SevenNet-0 (machine-learned potential) predicts that Lu2ScAgO6 (P-1) has a lowest ω_opt(Γ) (< 0 if imaginary) of 92.21 cm⁻¹.